Simulation summary

| Compound | System | Method | Remark | Result |
|---|---|---|---|---|
| wurtzite-type AlN with scandium substituted on 4.17% of the cation sites | stress-free, one quasi-random Al46Sc2N48 cell, uniform polarization reversal through the layered hexagonal structure | r²SCAN | not checked against measurements | switching barrier 213.7 meV per formula unit; energy of the reversed state relative to the start, with the dopants left in place 0.0 meV per formula unit |
| electron-impact dissociative attachment of BFI2 gas forming BI2 and F⁻ | - | B2GP-PLYP-D3(BJ)//ωB97X-D3(BJ) | not checked against measurements | thermochemical threshold energy at 0 K 3.48 eV |
| aqueous cleavage of the Si-Cl bond of Si(OSiH3)2(OH)-Cl (a cluster model of SiO2 with leftover Cl) by acid hydrolysis with H3O⁺ | 3 further explicit waters, etchant at 1 mol/L, associative path | r²SCAN-D4/SMD//B3LYP-D4 | this method missed its lab check; the change with temperature is unreliable; probably too high, as the hydronium must stay beside the bond | log10 of the Eyring rate per bond in s⁻¹ (80 °C, 1 mol/L of etchant) 1.4; log10 of the Eyring rate per bond in s⁻¹ (160 °C, 1 mol/L of etchant) 1.5 |
| gas-phase reaction AsF3 + NH3 → AsF2(NH2) + HF | - | ωB97M(2)//PBE0-D3(BJ) | not checked against measurements; the barrier from the reactants' complex may be much higher | activation enthalpy at 298 K (one step, from separated reactants) 59.9 kJ/mol |
| metal–ligand bond cleavage on Ru(10-11) (Ru(cyclo[C(CHCH3)CHCHCHCHCH])(chd)* → Ru(chd)* + cyclo[C(CHCH3)CHCHCHCHCH]*) | chd: 1,3-cyclohexadiene | harmonic transition-state theory on rev-vdW-DF2 | this method missed its lab check on barriers; no saddle, and the path may rise further | log10 of the forward rate constant in s⁻¹ (200 °C) 9.8; log10 of the forward rate constant in s⁻¹ (300 °C) 10.3; log10 of the forward rate constant in s⁻¹ (400 °C) 10.6; log10 of the backward rate constant in s⁻¹ (300 °C, per site at unit coverages) 7.2 |
| a-InGaZnO4 at a low density of 5.53 g/cm³ | Ga atom (bonded to 4 O; 2.49 Å from the defect) at interstitial H (charge +1; as a hydroxyl; nearest metals Ga at 2.4 Å, Ga at 2.5 Å, In at 2.7 Å, Ga at 2.8 Å and In at 3.5 Å) | r²SCAN | not checked against measurements; a learned potential made the glass; without the cell's charged background, about 0.2 eV higher per unit of positive charge; with the core hole its sign may differ | initial-state Ga 1s binding-energy shift (relative to its element's mean in the defect-free film) 0.14 eV; initial-state Ga 1s binding-energy shift (relative to the same atom without the defect) 0.19 eV |
| gas-phase ion-pair formation e⁻ + TeH(OSiMe3) → TeH⁻ + OSiMe3⁺ (rearranged) + e⁻ | - | r²SCAN-D4//ωB97X-D3(BJ) | not checked against measurements | thermochemical threshold energy at 0 K 6.60 eV |
| C2H6 adsorbate on dimerized Si0.5Ge0.5(100), 2×1 reconstruction, every dimer atom carrying exactly one Cl | coverage 0.82 per nm², intact | ωB97M-V//r²SCAN+rVV10 | not checked against measurements; one random arrangement of the alloy | adsorption energy (negative if bound) -0.18 eV |
| t-phase ZrO2 (space group P42/nmc) with 3.12 cation% Mg and 6.25 cation% Ta | stress-free, one quasi-random Zr29Ta2MgO64 cell | GGA-PBEsol | not checked against measurements | shortest edge of the pseudocubic cell 5.059 Å; middle edge of the pseudocubic cell 5.060 Å; longest edge of the pseudocubic cell 5.179 Å |
| amorphous oxide with a metal composition of In:Ga:Zn = 4:2:3 | O atom (bonded to 2 In, 1 Ga and 1 Zn; 2.23 Å from the defect) at an O vacancy holding two H (charge +2; as one H on metal and a hydroxyl; the missing O was bonded to 2 In and 2 Ga; nearest metals Ga at 1.8 Å, Ga at 2.2 Å, In at 2.4 Å, In at 2.5 Å and Zn at 3.5 Å) | HSE06 on r²SCAN geometries | such values missed their lab check; a learned potential made the glass; the sign means little, as η is near 1 | quadrupole coupling C_Q of ¹⁷O -3.07 MHz |
| overlayer of N(CH3)2 on Si-terminated NiSi2(111) | 1.15 nm² cell | rev-vdW-DF2 | - | work function (6.1 per nm²) 3.47 eV; mean Bader charge per adsorbate (6.1 per nm²) -0.74 e |
| gas-phase ion-pair formation e⁻ + GeMe3(OAc) → GeMe2(OAc)⁺ + CH3⁻ + e⁻ | - | ωB97M-V//ωB97X-D3(BJ) | not checked against measurements | thermochemical threshold energy at 0 K 9.06 eV |